Computed values

r2SCAN gives Pd2Ga/SiGe(001) an interface energy per unit area of 0.48 J m⁻².
r2SCAN+rVV10 gives orthorhombic SrGd2O4(001) covered by cubic HfIr3(110) (remark: this method failed a lab check: work of separation) a W_sep of 1.81 J m⁻².
dielectric-dependent PBE0 predicts that an a-Ga0.7Si0.3O1.65/InGaAs2 gate stack (remark: a learned potential made the glass; this method failed its lab check) has a calculated insulator bandgap Eg of 6.032 eV.
r2SCAN+rVV10 predicts that P63/mmc Ti2AlC(0001) on R-3m Sb(0001) has a W_sep of 2.41 J m⁻², a d_min (film–substrate) of 2.69 Å and a contact potential difference of 0.30 eV.
r2SCAN+rVV10 predicts that the Pb(001)–rhombohedral trifluoride-type AlF3(01−12) interface (remark: this method failed a lab check: a work of adhesion's change between two substrates) has a W_sep of 0.27 J m⁻², a work of adhesion Wad (at most 2γ_metal) of 0.27 J m⁻² and a wetting angle of 115 deg.
r2SCAN+rVV10 predicts that R-3m SrSn2As2(0001) on Fm-3m CeO2(111) (remark: this method failed a lab check: work of separation) has a W_sep of 0.39 J m⁻².
r2SCAN+rVV10 gives Mo(110) on NbN(001) (rock salt structure) a W_sep of 3.30 J m⁻², a work of adhesion Wad (at most 2γ_metal) of 3.30 J m⁻², a wetting angle of 91 deg and an interlayer distance at the interface of 2.07 Å.
r2SCAN gives crystalline TiZrN2/a-Al2O3, with 4.5 interfacial O atoms per nm² (remark: a learned potential made the glass) a workfunction of the detached gate metal of 5.380 eV.
r2SCAN predicts that crystalline CrPd/a-ZrO2, with 4.5 interfacial O atoms per nm² (remark: a learned potential made the glass) has a workfunction of the detached gate metal of 5.397 eV and an unrelaxed Wad of 3.078 J m⁻².
r2SCAN+rVV10 with HSE06 band edges predicts that tetragonal CsAgO(110)/tetragonal Ga2AsP(100) [zincblende (110)] has a valence band offset of CsAgO with respect to Ga2AsP of -0.23 eV and a conduction band offset of CsAgO with respect to Ga2AsP of 0.74 eV.
r2SCAN with HSE06 band edges gives NiGe on GaP(001) (remark: this method failed a lab check: a barrier's change between two contacts on one III–V crystal; this method failed a lab check: a barrier's change between two nitrides or other such compounds on Si or Ge) a Schottky barrier height for electrons of 1.30 eV and a Schottky barrier height for holes of 0.93 eV.
HSE06 gives Cl as an interstitial at the interface of Y3Si5(0001) on Si(111) (1.3×10¹⁴ per cm²) (remark: another sort of site lies lower; a lone dopant may differ; an idealized interface; the same calculation in r2SCAN failed its lab check) an n-type Schottky barrier height of 0.25 eV and a hole Schottky barrier height of 0.90 eV.